hexagonal Au1 Cu1 Ga2 O4 (space group P-6m2, #187) / LDA (VWN) / theoretical direct band gap: 1.435 eV
MgCuGa (space group I4mm), on the lattice of MgPdGa / WC / D(E) averaged from about 0.2 eV below to about 0.2 eV above EF: 0.348 states/eV per atom / Fermi velocity averaged over the Fermi surface: 9.340 10⁵ m/s